## bare Ru(0001) versus AlN(0001), with NH2 on three in four of the top Al atoms and NH3 on the rest, initial uptake of tricarbonyl(trimethylenemethane)ruthenium after the inhibitor 3-hexyne (100 Pa; a full layer wherever it stays), precursor at 10 Pa
transition-state theory on optB88-vdW//r²SCAN+rVV10 (no better than guessing on published processes) results
remark: r2SCAN+rVV10 missed its lab check on sticking probabilities; first steps on ideal surfaces, not a film's selectivity; this approach missed its lab check on selectivity; uptake on AlN may be too low; uptake on Ru(0001) is rough
log10 of the relative uptake rate on Ru(0001) versus AlN at 150 °C: -5.1
log10 of the relative uptake rate on Ru(0001) versus AlN at 250 °C: -4.4
log10 of the relative uptake rate on Ru(0001) versus AlN at 350 °C: -3.9